The reaction Ru(PhEt)(Et-chd) → C16H21Ru* + H* (by C-H scission; Ru(PhEt)(Et-chd) = (1-ethyl-1,4-cyclohexadiene)(ethylbenzene)ruthenium) on pristine Cu(111) (surface cell area 1.48 nm²) was studied in r2SCAN+rVV10, where its Bader partial charge on the reacting Cu atom in the transition-state structure equals 0.16 e, its Bader partial charge on the reacting C atom in the transition-state structure equals -0.08 e and its Bader partial charge on the reacting H atom in the transition-state structure equals -0.17 e.